Simulation summary

Q: What does DFT-r2SCAN give for Ta2LiH6 (space group C2/m)?
A: The electrons per atom (filled shells, Ta 5d) is 4.2, the band centre from the Fermi level (filled shells, Ta 5d) is -3.60 eV, the electrons per atom (filled shells, H 1s) is 1.2 and the band centre from the Fermi level (filled shells, H 1s) is -6.16 eV.

Q: What does DFT-r2SCAN give for NbTi2Si (space group P4/mmm)?
A: The electrons per atom (filled shells, Ti 3d) is 2.9, the band centre from the Fermi level (filled shells, Ti 3d) is -1.51 eV, the electrons per atom (filled shells, Nb 4d) is 4.6, the band centre from the Fermi level (filled shells, Nb 4d) is -1.64 eV, the electrons per atom (filled shells, Si 3p) is 3.2 and the band centre from the Fermi level (filled shells, Si 3p) is -3.17 eV.

Task: estimate the DFT-r2SCAN result for SnRhAuS3 (space group Cmcm).
Answer: electrons per atom (filled shells, Sn 5p) 2.1, electrons per atom (filled shells, S 3p) 4.5 and band centre from the Fermi level (filled shells, S 3p) -3.81 eV

Task: estimate the r2SCAN+rVV10 result for C2H18N8O8P2 (space group P-1).
Answer: electrons per atom (filled shells, C 2p) 1.8, band centre from the valence band top (filled shells, C 2p) -6.16 eV, electrons per atom (filled shells, H 1s) 0.5, band centre from the valence band top (filled shells, H 1s) -7.47 eV, electrons per atom (filled shells, P 3p) 1.1 and band centre from the valence band top (filled shells, P 3p) -5.64 eV

Task: estimate the r2SCAN+rVV10 result for C10H14BrN3O2 (space group Cc).
Answer: electrons per atom (filled shells, N 2p) 3.5, band centre from the valence band top (filled shells, N 2p) -5.46 eV, electrons per atom (filled shells, Br 4p) 5.7 and band centre from the valence band top (filled shells, Br 4p) -0.74 eV

Q: What does DFT-r2SCAN give for PdTi2Ge2 (space group C2/m)?
A: The electrons per atom (filled shells, Ti 3d) is 2.9, the band centre from the Fermi level (filled shells, Ti 3d) is -1.70 eV, the electrons per atom (filled shells, Pd 4d) is 9.2, the band centre from the Fermi level (filled shells, Pd 4d) is -4.15 eV, the electrons per atom (filled shells, Ge 4s) is 1.4 and the band centre from the Fermi level (filled shells, Ge 4s) is -9.52 eV.

Q: What does DFT-r2SCAN give for La2ThTaO6Cl3 (space group Pm)?
A: The electrons per atom (filled shells, La 5d) is 1.1, the band centre from the valence band top (filled shells, La 5d) is -2.48 eV, the electrons per atom (filled shells, La 4f) is 0.2, the band centre from the valence band top (filled shells, La 4f) is -1.44 eV, the electrons per atom (filled shells, Th 6d) is 1.4 and the band centre from the valence band top (filled shells, Th 6d) is -2.93 eV.

Q: What does DFT-r2SCAN give for In4Ag2PtBa (space group R-3m)?
A: The electrons per atom (filled shells, Ba 5p) is 5.9, the band centre from the Fermi level (filled shells, Ba 5p) is -14.07 eV, the electrons per atom (filled shells, Pt 5d) is 9.1, the band centre from the Fermi level (filled shells, Pt 5d) is -3.34 eV, the electrons per atom (filled shells, Ag 4d) is 9.8 and the band centre from the Fermi level (filled shells, Ag 4d) is -5.26 eV.

Task: estimate the DFT-r2SCAN result for CoZrHf2 (space group Cmcm).
Answer: electrons per atom (filled shells, Hf 5d) 3.1, band centre from the Fermi level (filled shells, Hf 5d) -1.84 eV, electrons per atom (filled shells, Zr 4d) 3.1, band centre from the Fermi level (filled shells, Zr 4d) -1.65 eV, electrons per atom (filled shells, Co 3d) 7.8 and band centre from the Fermi level (filled shells, Co 3d) -2.24 eV

Task: estimate the r2SCAN+rVV10 result for (N2H6)Br2·2H2O (space group P2_1/c).
Answer: electrons per atom (filled shells, N 2p) 3.7, band centre from the valence band top (filled shells, N 2p) -8.20 eV, electrons per atom (filled shells, H 1s) 0.4, band centre from the valence band top (filled shells, H 1s) -7.62 eV, electrons per atom (filled shells, O 2p) 5.0 and band centre from the valence band top (filled shells, O 2p) -4.74 eV

Q: What does DFT-r2SCAN give for NbInSr2O6 (space group C2/m)?
A: The electrons per atom (filled shells, In 5s) is 0.5, the band centre from the valence band top (filled shells, In 5s) is -5.09 eV, the electrons per atom (filled shells, In 5p) is 0.7, the band centre from the valence band top (filled shells, In 5p) is -3.12 eV, the electrons per atom (filled shells, Nb 4d) is 2.6 and the band centre from the valence band top (filled shells, Nb 4d) is -3.23 eV.

Task: estimate the DFT-r2SCAN result for GaAu6Ag5 (space group Cmmm).
Answer: electrons per atom (filled shells, Ga 4p) 2.5 and band centre from the Fermi level (filled shells, Ga 4p) -4.10 eV